With DFT-PBE, we obtain for a sheet of Sc2Ge2S5 an E_vac − E_CBM of 5.0 eV.

Calculations on half-Heusler ScNiSb(1 1 0) (8.5 Å thick film) with DFT-PBE yield an E_vac − E_CBM of 3.7 eV.